monoclinic Mg5VO6 (C2/m) / MACE-MPA-0 (machine-learned potential) / Voigt–Reuss–Hill shear modulus: 96.76 GPa / VRH Young's modulus: 237.6 GPa / Poisson's ratio from the Hill-averaged bulk and shear moduli: 0.228 / polycrystalline longitudinal sound velocity: 8.585 km/s / polycrystalline shear wave velocity: 5.096 km/s / elastic-constant Debye temperature TD: 780.6 K
monoclinic ordered In0.75Ga0.25P0.5Sb0.5 (C2) / GGA-PBEsol / Voigt–Reuss–Hill shear modulus: 28.60 GPa / VRH Young's modulus: 73.33 GPa / frequency of the highest optical mode at Γ in the computed cell: 332.1 cm^-1 / enthalpy of mixing ΔH_mix from the I-42d end members In2PSb and Ga2PSb: 6.733 meV per atom / Poisson's ratio from the Hill-averaged bulk and shear moduli: 0.282 / Vickers hardness HV from an empirical formula: 4.319 GPa
rhombohedral SrBi2ZrO6 (R-3) / GGA-PBEsol / Voigt–Reuss–Hill shear modulus: 41.68 GPa / VRH Young's modulus: 105.7 GPa / elastic modulus C11: 151.3 GPa / elastic modulus C12: 71.68 GPa / elastic modulus C13: 34.14 GPa
monoclinic SrCuLaSe3 (P2_1/m) / PET-OMAD-S+D3(BJ) (machine-learned potential) / Voigt–Reuss–Hill shear modulus: 25.90 GPa / VRH Young's modulus: 66.22 GPa / Poisson's ratio from the Hill-averaged bulk and shear moduli: 0.278 / polycrystalline longitudinal sound velocity: 3.831 km/s / polycrystalline shear wave velocity: 2.124 km/s / elastic-constant Debye temperature TD: 239.6 K
trigonal CaLaPtCu (P3m1) / PET-OMat-S (machine-learned potential) / Voigt–Reuss–Hill shear modulus: 20.71 GPa / VRH Young's modulus: 55.62 GPa / elastic modulus C11: 83.31 GPa / elastic modulus C12: 45.99 GPa / elastic modulus C13: 41.74 GPa / elastic modulus C33: 106.2 GPa
MgCdGe2As4 (I-4) / GGA-PBEsol / Voigt–Reuss–Hill shear modulus: 26.69 GPa / VRH Young's modulus: 69.53 GPa / elastic modulus C11: 86.40 GPa / elastic modulus C12: 46.34 GPa / elastic modulus C13: 47.60 GPa
orthorhombic VRuRhPt (Pmmm) / PET-OMAD-S (machine-learned potential) / Voigt–Reuss–Hill shear modulus: 174.1 GPa / VRH Young's modulus: 431.6 GPa / Poisson's ratio from the Hill-averaged bulk and shear moduli: 0.239 / polycrystalline longitudinal sound velocity: 6.068 km/s / polycrystalline shear wave velocity: 3.552 km/s / elastic-constant Debye temperature TD: 492.0 K
monoclinic Al4NP2As (Cm) / MACE-MPA-0 (machine-learned potential) / Voigt–Reuss–Hill shear modulus: 41.31 GPa / VRH Young's modulus: 108.8 GPa / Poisson's ratio from the Hill-averaged bulk and shear moduli: 0.317 / Vickers hardness HV from an empirical formula: 6.238 GPa / polycrystalline longitudinal sound velocity: 7.233 km/s / polycrystalline shear wave velocity: 3.746 km/s